DFT results

When a (100)-oriented surface of tetragonal Pb$_{5}$SSe$_{3}$Te in I4mm (film 6.5 angstroms in thickness) is calculated with BLYP (remark: doubtful: it includes the strain energy of another functional's geometry), the E$_{surf}$ is 0.3 J/m2. We ran DFT-r2SCAN on a (110)-oriented surface of tetragonal Al$_{5}$Ta$_{4}$ in I4/mmm (film 12.5 angstroms in thickness) and found that its E$_{surf}$ is 2.5 J/m2. We ran DFT-HSE06 on the (110) surface of cubic Cs2NaAlF6 in Fm-3m (6.1 Å film) and found that its E$_{surf}$ is 0.3 J/m2. When a (100)-oriented surface of D022 Ni$_{3}$Ta in I4/mmm (film 7.2 angstroms in thickness) is calculated with DFT-HSE06 (remark: doubtful: it includes the strain energy of another functional's geometry), the E$_{surf}$ is 2.9 J/m2.